[DFT-r2SCAN] orthorhombic CaAs2 [Cmcm]: energy difference ΔE with respect to the P21/m phase = 58.19 meV per atom
[SCAN0] tetragonal CaSnS2 [P4/mmm] (remark: doubtful): energy difference ΔE with respect to the P21/m phase = -16.30 meV per atom